## LaYO2H2 (P-4m2)
vdW-DF2 results
remark: doubtful: it includes the strain energy of another functional's geometry
formation enthalpy: -2.53 eV atom⁻¹

## Cs3P (P6/mmm)
r2SCAN+D3(BJ) results
remark: doubtful: it includes the strain energy of another functional's geometry
formation enthalpy: -0.21 eV atom⁻¹

## TiPdAs (P-62m)
TPSS results
remark: doubtful: it includes the strain energy of another functional's geometry
formation enthalpy: -0.74 eV atom⁻¹

## PbSn5Se6 (C2/m)
PET-MAD-S 1.6 (machine-learned potential) results
formation enthalpy: -0.46 eV atom⁻¹

## Ti3Cu (Pm-3n)
WC results
formation enthalpy: -0.09 eV atom⁻¹

## NbVPd2 (P4/mmm)
MACE-MPA-0 (machine-learned potential) results
formation enthalpy: -0.25 eV atom⁻¹

## ZrSn3Te8 (R-3m)
MS-B86bl results
remark: doubtful: it includes the strain energy of another functional's geometry
formation enthalpy: -0.25 eV atom⁻¹

## In7P6Sb (R3m)
r²SCAN results
formation enthalpy: -0.33 eV atom⁻¹

## AlClBr2 (P1)
vdW-DF3-opt1 results
formation enthalpy: -1.53 eV atom⁻¹

## Sr4CoCuAg2N2 (I4/mmm)
vdW-DF-cx results
remark: doubtful: it includes the strain energy of another functional's geometry
formation enthalpy: -0.51 eV atom⁻¹

## Hf2NbAl (P4/mmm)
PBEsol results
formation enthalpy: -0.20 eV atom⁻¹

## In4NAs3 (Pmm2)
GAM results
formation enthalpy: 0.10 eV atom⁻¹

## Co6Zn3SiGe2 (Cmmm)
MS2 results
remark: doubtful: it includes the strain energy of another functional's geometry
formation enthalpy: -0.20 eV atom⁻¹

## Y3PdAl3Si2 (P-62m)
MS-PBEl results
formation enthalpy: -0.83 eV atom⁻¹

## Y2SnN2 (I4/mmm)
AM05 results
remark: doubtful: it includes the strain energy of another functional's geometry
formation enthalpy: -1.23 eV atom⁻¹

## Ta2WGe2Si4 (C222)
r²SCAN results
formation enthalpy: -0.26 eV atom⁻¹

## CaMg3AsSe2Cl (Immm)
HSE06 results
formation enthalpy: -1.42 eV atom⁻¹

## WIrGe (F-43m)
PBEsol+SOC results
formation enthalpy: 0.03 eV atom⁻¹

## TaVB4 (P6/mmm)
RPA@r2SCAN results
formation enthalpy: -0.69 eV atom⁻¹

## Lu2In2S (R-3m)
r²SCAN results
formation enthalpy: -1.00 eV atom⁻¹

## Hf3Zr5Al4 (Cm)
r2SCAN+D3(BJ) results
formation enthalpy: -0.25 eV atom⁻¹

## ZrCdIn2 (P4/mmm)
PBEsol results
formation enthalpy: -0.30 eV atom⁻¹

## CaHfCu2 (P4/mmm)
PET-OMat-S (machine-learned potential) results
formation enthalpy: -0.09 eV atom⁻¹

## Ti2RuSi2 (Immm)
LDA results
formation enthalpy: -0.77 eV atom⁻¹

## Ag4TeSe (P4mm)
HSE06 results
formation enthalpy: -0.16 eV atom⁻¹

## CaSnSeO6 (P312)
PBEsol+D3 results
formation enthalpy: -1.52 eV atom⁻¹

## HfAl2Si (I-4m2)
MACE-MPA-0 (machine-learned potential) results
formation enthalpy: -0.36 eV atom⁻¹

## NbTaWMo (Pmmm)
rSCAN results
formation enthalpy: -0.10 eV atom⁻¹

## Y2Se2Te (Immm)
r2SCAN+SOC results
remark: doubtful: it includes the strain energy of another functional's geometry
formation enthalpy: -2.03 eV atom⁻¹

## VIr7 (Fm-3m)
SevenNet-0 (machine-learned potential) results
formation enthalpy: -0.21 eV atom⁻¹

## Ag2CdGeS2TeSe (P1)
PET-MAD-S 1.6 (machine-learned potential) results
formation enthalpy: -0.37 eV atom⁻¹

## Li3Te2 (P4mm)
r²SCAN results
formation enthalpy: -0.85 eV atom⁻¹